Within r²SCAN-D4/SMD//B3LYP-D4, the Si–Cl bond-breaking reaction of SiCl(OH)₂-Cl with HF in water (adduct-free direct alternative to the lowest reaction path identified, at 1 M etchant with 3 more explicit waters) (remark: this method missed its lab check) is found to have an activation free energy at 25 °C (largest rise from the reactants or any earlier minimum) of 48.0 kJ/mol.

the aqueous cleavage of the Ti-N bond of Ti(OH)3-NHTi(OH)3 (a cluster model of the oxidised surface of a nitride of Ti) by HO2⁻ (keeping its O-O bond) (1 M etchant, 3 more waters treated explicitly, bond from the metal to the incoming group forms first) was studied in ωB97M-V/C-PCM//B3LYP-D4 (remark: this method missed its lab check; a lower path may exist; the metal has fewer neighbors than in many solids, so may react far more easily than its film; the metal may hold too few waters; ωB97M-V's barriers on metals are below measured ones; forms with a further bridge, which can be much lower, were left out), where its effective activation Gibbs energy at 25 °C (maximum rise above the lowest preceding minimum, reactants and off-path minima included) equals 32.7 kJ/mol and its log10(k_Eyring/s⁻¹) per bond at 25 °C with 1 mol/L etchant equals 7.1.

Within LC-ωPBE-D3(BJ)/SMD//B3LYP-D4, water-induced Si–H bond rupture in Si(GeH₃)(OH)₂–H, a cluster model for SiGe, in aqueous solution (+3 explicit H2O, pure H2O, associative, not the lowest path found) (remark: this method missed its lab check) is found to have an activation free energy at 25 °C (largest rise from the reactants or any earlier minimum) of 101.7 kJ/mol.

Within PBE0-D3(BJ)/SMD//B3LYP-D4, the aqueous cleavage of the Si-Si bond of Si(SiH3)F2-SiH3 (a cluster model of silicon) by F⁻ (3 further explicit waters, etchant at 1 mol/L, an alternative to the lowest path found, associative path) (remark: this method missed its lab check; rough, as a constrained structure stands in for a saddle) is found to have an activation free energy at 25 °C (largest rise from the reactants or any earlier minimum) of 64.5 kJ/mol.

Within r²SCAN-D4/SMD//B3LYP-D4, the aqueous cleavage of the Si-O bond of Si(OH)-O at a corner of the prism Si6O9, on the edge between its two triangles, whose other corners bear H (a cluster model of SiO2) by H3PO4 (3 further explicit waters, etchant at 1 mol/L, associative path) (remark: this method missed its lab check) is found to have an activation free energy at 25 °C (largest rise from the reactants or any earlier minimum) of 78.0 kJ/mol and a log10(k_Eyring/s⁻¹) per bond at 25 °C with 1 mol/L etchant of -0.9.

Within ωB97M-V/C-PCM//B3LYP-D4, F⁻-induced Y–O bond scission in the Y₂O₃ model cluster YCl₂(H₂O)-OY(OH)₂(H₂O) in water (1 M etchant, 3 more waters treated explicitly, bond from the metal to the incoming group forms first) (remark: this method missed its lab check; the metal has fewer neighbors than in many solids, so may react far more easily than its film; the metal may hold too few waters; ωB97M-V's barriers on metals are below measured ones; forms with a further bridge, which can be much lower, were left out) is found to have an activation free energy at 25 °C (largest rise from the reactants or any earlier minimum) of 70.2 kJ/mol and a log10(k_Eyring/s⁻¹) per bond at 25 °C with 1 mol/L etchant of 0.5.

Within ωB97M-V/SMD//B3LYP-D4, Si–O bond cleavage by H2O in the hafnium silicate cluster Si(OH)₃-OHf(OH)₃ in aqueous solution (+3 explicit H2O, pure H2O, associative, not the lowest path found) (remark: this method missed its lab check; the metal has fewer neighbors than in many solids, so may react far more easily than its film; the metal may hold too few waters; forms with a further bridge, which can be much lower, were left out) is found to have an activation free energy at 25 °C (largest rise from the reactants or any earlier minimum) of 84.9 kJ/mol.

the aqueous cleavage of the Si-N bond of Si(OPO(OH)2)(OH)2-NHSiH3 (a cluster model of nitride in phosphoric acid) by OH⁻ (3 extra explicit H2O, [etchant] = 1 M, associative alternative to the lowest pathway found) was studied in ωB97M-V/C-PCM//B3LYP-D4 (remark: this method missed its lab check; ωB97M-V's Si-N barriers are far below those from measured etch rates), where its activation free energy at 25 °C (largest rise from the reactants or any earlier minimum) equals 73.2 kJ/mol.

Si-O bond breaking (Ga silicate cluster: Si(OH)₃-OGa(OH)₂(H₂O), etching species: OH⁻, solvent: water) (microsolvated by 3 extra waters, 1 mol/L etchant, associative route) was studied in ωB97M-V/C-PCM//B3LYP-D4 (remark: this method missed its lab check; the metal has fewer neighbors than in many solids, so may react far more easily than its film; the metal may hold too few waters; forms with a further bridge, which can be much lower, were left out), where its activation free energy at 25 °C (largest rise from the reactants or any earlier minimum) equals 108.5 kJ/mol and its log10(k_Eyring/s⁻¹) per bond at 25 °C with 1 mol/L etchant equals -6.2.

the Si-N cleavage reaction in silicon nitride wet etching by aqueous HF₂⁻ (model cluster Si(NH₂)₂F-NHSiH₃) (1 further explicit water, etchant at 1 mol/L, associative path) was studied in PBE0-D3(BJ)/SMD//B3LYP-D4 (remark: this method missed its lab check; probably overstates the barrier, as another protonated group would leave first; with so few waters the separated reactants lie too high, so the etchant seems too reactive; ωB97M-V's Si-N barriers are far below those from measured etch rates), where its activation free energy at 25 °C (largest rise from the reactants or any earlier minimum) equals 54.2 kJ/mol and its log10(k_Eyring/s⁻¹) per bond at 25 °C with 1 mol/L etchant equals 3.3.

Within ωB97M-V/C-PCM//B3LYP-D4, the aqueous cleavage of the Sn-O bond of Sn(OH)3-OSn(OH)2CH3 (a cluster model of a tin-oxo resist) by OH⁻ (explicit solvation by 3 extra waters, 1 molar etchant, hydrolytic mechanism) (remark: this method missed its lab check; the metal has fewer neighbors than in many solids, so may react far more easily than its film; the metal may hold too few waters; ωB97M-V's barriers on metals are below measured ones; forms with a further bridge, which can be much lower, were left out) is found to have an activation free energy at 25 °C (largest rise from the reactants or any earlier minimum) of 25.8 kJ/mol and a log10(k_Eyring/s⁻¹) per bond at 25 °C with 1 mol/L etchant of 8.3.

Si–O scission in SiO₂ by F⁻(aq) with NH₄⁺(aq) (cluster model: SiF₃-OSi(OH)₃) (associative mechanism, 3 additional explicit waters, preformed etchant complex at 1 mol/L) was studied in LC-ωPBE-D3(BJ)/SMD//B3LYP-D4 (remark: this method missed its lab check), where its activation free energy at 25 °C (largest rise from the reactants or any earlier minimum) equals 36.4 kJ/mol and its log10(k_Eyring/s⁻¹) per bond at 25 °C with 1 mol/L pre-associated etchant equals 6.4.